First-principles data

Formula & Theory & Remark & Normal interface stiffness (K$_{nn}$) [GPa/nm] \\
\hline
NaTi$_{2}$O$_{4}$(OH) (2L) & r2SCAN+rVV10 & this method failed a lab check: normal stiffness & 104.0 \\